DFT results

| formula | space group | system | theory | remark | result |
|---|---|---|---|---|---|
| LaIr₄In | F4̄3m | - | r2SCAN meta-GGA | - | volume-normalised absorption cross-section of a small spherical particle in water over 400–700 nm 13 μm²/μm³; volume-normalised absorption cross-section of a small spherical particle in water over 700–1350 nm 3.6 μm²/μm³ |
| La₆Co₁₃Sn | I4/mcm | - | r2SCAN meta-GGA | - | density of states at the Fermi level 0.62 per eV per atom |
| Mg₃Au₂Ga₂ | Cmmm | - | r2SCAN meta-GGA | - | N(E_F) including spin-orbit coupling 0.30 per eV per atom |
| RbPdTeO6 | P312 | - | r2SCAN meta-GGA | - | magnetic moment on the palladium atom 0.24 μB; magnetic moment on the oxygen atom 0.11 μB |
| CeCrZrO₆ | P4₂nm | - | r2SCAN+U shifted to the HSE06 gap | - | static index of refraction (electronic only) 2.42; optical permittivity ε_opt 5.86; refractive index at a wavelength of 589 nm 3.00; optical anisotropy Δn in the long-wavelength limit 0.100; birefringence Δn at 589 nm 0.545; direct-transition absorption onset at α = 1 × 10⁴ cm⁻¹ 1.99 eV |
| TaMnFeIr | F4̄3m | - | r2SCAN meta-GGA | - | optical dielectric constant (real part, 633 nm) 7.9; imaginary part of the dielectric constant at a wavelength of 633 nm 29 |
| Sc2RuAu | Fm-3m | 197Au Mössbauer spectrum | r2SCAN meta-GGA | - | quadrupolar splitting for Au 0.00 mm/s |
| V2Ni3Ru3 | Pmmm | - | r2SCAN meta-GGA | - | worst-axis ρ_0λ 26.0 ×10⁻¹⁶ Ω m² |
| Sr₂Ag(PO₄)₂ | C2/m | - | r2SCAN meta-GGA | - | VB1–VB2 splitting in the spin channel of the VBM 0.84 eV |
| K₃AmSi₂O₇ | Cmcm | - | r2SCAN meta-GGA | - | magnetic moment per atom 0.46 μB per atom |
| La₄Bi₂SbP | P2/m | - | r2SCAN+rVV10 | - | N(E_F) including spin-orbit coupling 0.14 per eV per atom |
| YScPt4Al2 | P-6m2 | - | r2SCAN meta-GGA | metallic, and in good metals electrons carry most of the heat | electronic thermal conductivity LσT at 300 K (Wiedemann–Franz) 39 W/(m K); Pugh's ratio B/G 2.86; longitudinal sound velocity v_L 4.39 km s⁻¹; transverse acoustic velocity 2.15 km s⁻¹; mean acoustic wave velocity 2.41 km s⁻¹; T_D 275 K; minimum phonon thermal conductivity 0.71 W/(m K) |